First-principles data

## In$_{2}$Al$_{2}$Cu$_{4}$La$_{3}$ (#42)
DFT-PBEsol results
electronic DOS in a window of about ±0.4 eV centered on the Fermi energy: 0.503 states/eV per atom
enthalpy of mixing ΔH$_{mix}$ from the I$\bar{4}$3m end members La$_{3}$Cu$_{4}$Al$_{4}$ and La$_{3}$Cu$_{4}$In$_{4}$: 3.141 meV per atom

## Al$_{5}$NiIrRu$_{3}$ (#99)
HSE12s results
electronic DOS in a window of about ±0.4 eV centered on the Fermi energy: 0.294 states/eV per atom

## ordered Ge$_{1.5}$Si$_{3.5}$C (#156)
r²SCAN+SOC results
electronic DOS in a window of about ±0.4 eV centered on the Fermi energy: 0.079 states/eV per atom

## NiCu3 (I4/mmm), Li substituting for Ni, 1 in 8
DFT-PBEsol results
electronic DOS in a window of about ±0.4 eV centered on the Fermi energy: 0.538 states/eV per atom

## La3Cu8Zn (P3m1), neutral Cu vacancy (next to 6 Cu, 5 La and 1 Zn), 36-atom cell
DFT-r2SCAN results
electronic DOS in a window of about ±0.4 eV centered on the Fermi energy: 0.543 states/eV per atom

## Ti4GeC2P (P-6m2)
vdW-DF3-opt2 results
electronic DOS in a window of about ±0.4 eV centered on the Fermi energy: 0.420 states/eV per atom

## VMo4 (R-3m), Nb substituting for V, 1 in 7
HISS results
electronic DOS in a window of about ±0.4 eV centered on the Fermi energy: 0.370 states/eV per atom

## Li$_{2}$IrMg (#69)
DFT-r2SCAN results
electronic DOS in a window of about ±0.4 eV centered on the Fermi energy: 0.417 states/eV per atom

## NiPt$_{4}$La (#162), neutral platinum vacancy defect (VPt) (8-fold site), 36-atom host supercell
DFT-PBEsol results
electronic DOS in a window of about ±0.4 eV centered on the Fermi energy: 0.782 states/eV per atom

## HfNi2B2 (I4/mmm)
DFT-r2SCAN results
electronic DOS in a window of about ±0.4 eV centered on the Fermi energy: 0.511 states/eV per atom

## W$_{5}$V$_{5}$Ti$_{2}$ (#156)
DFT-PBEsol results
electronic DOS in a window of about ±0.4 eV centered on the Fermi energy: 1.194 states/eV per atom

## Au$_{2}$VNb$_{2}$ (#139)
optPBE-vdW results
electronic DOS in a window of about ±0.4 eV centered on the Fermi energy: 0.742 states/eV per atom